1. YPd<sub>6</sub>Cu<sub>6</sub> in Immm: r2SCAN ε′(633 nm) -5.4, imaginary part of the dielectric constant at a wavelength of 633 nm 19
2. Ba<sub>3</sub>Ca<sub>2</sub>Bi<sub>4</sub> in C2/m: HSE06 bandgap calculated with spin–orbit coupling (SOC) 0.00 eV
3. Nb<sub>2</sub>CBi<sub>2</sub> in R-3m: r2SCAN+rVV10 average Bader charge of Nb 1.29 e, average Bader charge of C -1.90 e, average Bader charge of Bi -0.33 e
4. Ni<sub>10</sub>GaB<sub>3</sub> in Fm-3m: r2SCAN nearest-neighbour bond length d(Ni–B) 2.04 angstrom, nearest-neighbour bond length d(Ni–Ga) 2.37 angstrom
5. K<sub>2</sub>Mn<sub>2</sub>(SO<sub>4</sub>)<sub>3</sub> in P2<sub>1</sub>3: r2SCAN+U paramagnetic Curie temperature θ<sub>p</sub> -19 K
6. BaAgVS4 in P21/m: HSE06 computed band gap E<sub>g</sub> 1.83 eV
7. EuCu<sub>2</sub> in Imma: r2SCAN shear modulus of elasticity 26.2 GPa, Young's modulus (Y) 68.8 GPa, Poisson's ratio 0.31, ρ<sub>calc</sub> 8.10 g/cm^3, inverse volume compressibility 59.5 GPa, universal anisotropy index (5G_V/G<sub>R</sub> + K<sub>V</sub>/K<sub>R</sub> − 6) 0.29
8. MgPb<sub>2</sub>As<sub>2</sub> in Cmc2<sub>1</sub>: r2SCAN+rVV10 hole eff. mass (c direction) 0.21 m₀, m<sub>h</sub>* along a 0.43 m₀, hole effective mass along the b axis 0.71 m₀